Computed values

With DFT (PBEsol), we obtain for orthorhombic B$_{4}$MgSi (space group #47) a DOS within ~0.4 eV of E$_{F}$ of 0.170 states/eV per atom and a total-energy difference E − E(ordered P6/mmm) of 1.898 meV atom⁻¹. With WC, we obtain for Ba2MnZn2As2O2 (space group I4/mmm) (no spin) a DOS within ~0.4 eV of E$_{F}$ of 0.575 states/eV per atom. With SOGGA, we obtain for tetragonal FePTa$_{4}$ (space group #124) a DOS within ~0.4 eV of E$_{F}$ of 0.829 states/eV per atom. Calculations on tetragonal GaMnSn (space group #139) (NM calculation) with optB86b-vdW yield a DOS within ~0.4 eV of E$_{F}$ of 1.110 states/eV per atom.